First-principles data

| Formula | Symmetry | System | Theory | Remark | Result |
|---|---|---|---|---|---|
| PdSeO$_{3}$ | - | neutral vacancy on the Pd sublattice (V$_{\mathrm{Pd}}$) in a sheet, 40-atom supercell | MS-PBEl | - | work function Φ 5.54 eV |
| MgCr2O4 | Cmcm | neutral O vacancy (next to 4 Cr), 42-atom cell | DFT-PBEsol | not the ground state | total magnetization of the cell 36 μ_B; max. atomic spin moment m$_{s}$ 2.498 μ_B |
| NbV$_{2}$Ga$_{2}$ | P4/mbm | neutral Nb on the vanadium site (Nb$_{\mathrm{V}}$), 30-atom supercell | DFT-PBEsol | - | average DOS within approximately ±0.4 eV of the Fermi level 0.584 states/eV per atom |
| NbNiSn | F$\bar{4}$3m | neutral Nb interstitial (Nb$_{\mathrm{i}}$), 24-atom supercell | MS1 | - | average DOS within approximately ±0.4 eV of the Fermi level 0.879 states/eV per atom |